First-principles data

Slack's formula on r2SCAN's elastic constants gives PdLi$_2$O$_3$ in No. 12 a lattice thermal conductivity at 300 K from the Slack model of 8.9 W m⁻¹ K⁻¹.
Slack's formula on r2SCAN+rVV10's elastic constants gives CsAgThS3 in Cmcm a lattice thermal conductivity at 300 K from the Slack model of 2.6 W m⁻¹ K⁻¹.